Computed values

Compound & Symmetry & System & Functional & Remark & Result \\
\hline
Ga5P2Sb3 & Imm2 & - & DFT-r2SCAN & - & lowest optical phonon frequency at Γ (imaginary shown as negative) 55.02 cm⁻¹; mean κ_lat (T = 300 K) 19.91 W/m-K; average κ_L at 300 K (isotopically pure) 20.50 W/m-K \\
SbB3P2As2 & P3m1 & - & rev-vdW-DF2 & - & near-Fermi-level density of states (DOS, window half-width ≈ 0.2 eV) 0.124 states/eV per atom \\
F6HfZn & Fm-3m, No. 225 & - & DFT-HSE06 & - & lattice parameter a 8.048 Å; density 4.559 g/cm^3; average nearest-neighbor distance ⟨d_NN⟩ 1.994 Å \\
BrClCs2F4 & P2/m, No. 10 & - & PET-MAD-S 1.6 (machine-learned potential) & - & ΔH_f -1.90 eV atom⁻¹ \\
H2HfSe & R-3m, No. 166 & -1% biaxial strain in the (0001) plane & HSE06+D3 & - & lattice parameter a 3.421 Å; unit-cell parameter c 29.40 Å; density 8.675 g/cm^3; average nearest-neighbor distance ⟨d_NN⟩ 2.169 Å; shortest bond length from Se to its first coordination sphere 2.626 Å; largest Se–ligand distance in the first coordination shell 2.826 Å \\
Rh2Ni2Mg3In & Fmmm & - & DFT-PBEsol & - & isotropic aggregate V_P 5.465 km/s; polycrystalline transverse sound velocity 3.057 km/s; Θ_D (elastic) 415.6 K \\
ordered Ti1.5Hf0.5In & P4/mmm, No. 123 & - & PET-MAD-S 1.6 (machine-learned potential) & - & Voigt–Reuss–Hill shear modulus 49.32 GPa; aggregate Young's modulus Y (VRH) 125.9 GPa; single-crystal elastic constant C11 164.5 GPa; single-crystal elastic constant C12 39.41 GPa; single-crystal elastic constant C13 71.95 GPa; single-crystal elastic constant C33 150.1 GPa \\
AgLaOSe & P4/nmm, No. 129 & - & vdW-DF2 & - & single-crystal elastic constant C13 39.80 GPa; single-crystal elastic constant C33 73.45 GPa; single-crystal elastic constant C44 22.02 GPa; Voigt-Reuss-Hill Poisson ratio ν_VRH 0.299; isotropic aggregate V_P 3.896 km/s; polycrystalline transverse sound velocity 2.084 km/s \\
Cu4TiTe4 & I-42m & at 2 GPa & DFT-HSE06 & - & computed smallest direct gap 1.847 eV \\
TaPd2Cu & I4/mmm & - & optB88-vdW & - & ΔH_f -0.30 eV atom⁻¹ \\
ZrSe2I2 & C2/m & +2% biaxial strain in the (001) plane & r2SCAN+D3(BJ) & - & lowest optical phonon frequency at Γ (imaginary shown as negative) 42.54 cm⁻¹ \\
CrHf2N3 & Immm, No. 71 & -1.5% biaxial strain in the (001) plane & OFR2 & - & near-Fermi-level density of states (DOS, window half-width ≈ 0.2 eV) 0.265 states/eV per atom; spin polarization P close to the Fermi level -20.38 %; highest spin moment of any atom 2.589 μ_B \\
Hf2S2Se4V & C2, No. 5 & - & rVV10 & - & net magnetization 0.12 μB per atom \\
Ba3Cu2Mg2P4 & P-3m1, No. 164 & - & DFT-PBEsol & doubtful: the gap is so narrow that the bands may be crossed or inverted & computed smallest direct gap 0.667 eV \\
Cu3InO6Rh2 & C2/m, No. 12 & - & WC & - & electron effective mass 0.65 m_e \\
Au2SiS3 & Cmc21 & - & SCAN+rVV10 & - & ΔH_f -0.41 eV atom⁻¹ \\
GeNa2PbSe4 & Cm, No. 8 & +0.75% biaxial strain in the (010) plane & DFT-HSE06 & - & lowest optical phonon frequency at Γ (imaginary shown as negative) 39.83 cm⁻¹ \\
Cu8NiPt & P4/m, No. 83 & - & r2SCAN+rVV10 & - & ΔH_f -0.04 eV atom⁻¹ \\
BaMg2O3 & Immm & at 8 GPa & DFT-r2SCAN & without LO-TO splitting & highest phonon wavenumber at q = 0 (without LO–TO splitting) 586 cm⁻¹ \\
AgAu3Br3I & Cm & - & PET-OMat-S (machine-learned potential) & - & lowest optical phonon frequency at Γ (imaginary shown as negative) 13.25 cm⁻¹ \\
I & P2/c & -2% biaxial strain in the (001) plane & rVV10 & - & largest I–ligand distance in the first coordination shell 3.006 Å; strain perpendicular to the (001) plane 2.752 % \\
AsBaInO6Sr & F-43m, No. 216 & - & DFT (LDA) & - & V/N 12.4 Å³ per atom \\
NbNiSn & F-43m & at 1.5 GPa & DFT-r2SCAN & - & lattice parameter a 5.955 Å; density 8.504 g/cm^3; average nearest-neighbor distance ⟨d_NN⟩ 2.578 Å; shortest bond length from Sn to its first coordination sphere 2.578 Å; largest Sn–ligand distance in the first coordination shell 2.578 Å; relative volume variation -0.946 % \\
LaO6PbSb & P312, No. 149 & on the lattice of LaSnSbO6 & DFT-HSE06 & - & computed smallest direct gap 4.184 eV \\